| crystal | symmetry | system | theory | remark | surface energy [J m-2] |
|---|---|---|---|---|---|
| GaY<sub>3</sub>Se<sub>2</sub> | Immm | (010) face, 11.5 Å slab | HSEsol | doubtful: it includes the strain energy of another functional's geometry | 0.78 |
| ZrNi2Si2 | I4/mmm | (100) surface, 11.2 Å film | LDA | doubtful: it includes the strain energy of another functional's geometry | 2.62 |
| Ni<sub>2</sub>Ti | P6<sub>3</sub>/mmc | (10-10) face, 4.1 Å slab | HSE03 | doubtful: it includes the strain energy of another functional's geometry | 2.16 |
| Au5Sn | R32 | (10-10) surface, 8.8 Å film | HSE06 | doubtful: it includes the strain energy of another functional's geometry | 0.76 |
| Ga<sub>3</sub>Co<sub>4</sub>V | I4/mmm | (100) face, 4.0 Å slab | r2SCAN | doubtful | 1.87 |
| AgSbS2 | Pnma | (100) surface, 12.3 Å film | PBEsol+D3(BJ) | doubtful: it includes the strain energy of another functional's geometry | 0.65 |
| Al<sub>4</sub>CuTi<sub>2</sub> | R3m | (11-20) face, 4.2 Å slab | r2SCAN | doubtful: the cells may differ in a second way, such as a distortion that only some of them made, so their differences needn't come from the stated change | 1.42 |
| MnTi<sub>2</sub>Zr | P4/mmm | (110) face, 6.4 Å slab | PET-OMat-S (machine-learned potential) | - | 1.68 |
| GaIn<sub>2</sub>P<sub>2</sub>Sb | I-4m2 | (100) face, 8.4 Å slab | r2SCAN | - | 0.55 |
| BaSe<sub>3</sub> | Cmcm | (001) face, 11.7 Å slab | vdW-DF3-opt1 | doubtful: it includes the strain energy of another functional's geometry | 0.33 |
| ScPt2Zn2Ga2 | R-3m | (0001) surface, 20.7 Å film | r2SCAN-L | doubtful: it includes the strain energy of another functional's geometry | 1.14 |
| Hg<sub>2</sub>SnCs<sub>2</sub>Te<sub>4</sub> | C2/m | (010) face, 9.4 Å slab | PBEsol | - | 0.24 |
| Cu<sub>2</sub>CsCl<sub>2</sub>I | P2<sub>1</sub>/m | (100) face, 7.1 Å slab | r2SCAN | - | 0.15 |
| TiAg<sub>2</sub>MgSe<sub>4</sub> | I-4 | (100) face, 11.8 Å slab | r2SCAN | - | 0.39 |
| MoTi<sub>3</sub>C<sub>4</sub> | R-3m | (11-20) face, 6.1 Å slab | MACE-MPA-0 (machine-learned potential) | - | 3.06 |
| In<sub>3</sub>Se | R-3m | (11-20) face, 5.9 Å slab | HSE06 | doubtful: it includes the strain energy of another functional's geometry | 0.28 |